Simulation summary

Task: estimate the DFT-r2SCAN result for LaPd8Pt4 [I4/mmm].
Answer: number of electrons in occupied 5d states per La atom 1.9, centroid of the occupied La 5d PDOS (EF = 0) -2.98 eV, number of electrons in occupied 4f states per La atom 0.2, centroid of the occupied La 4f PDOS (EF = 0) -2.02 eV, number of electrons in occupied 4d states per Pd atom 9.3 and centroid of the occupied Pd 4d PDOS (EF = 0) -2.44 eV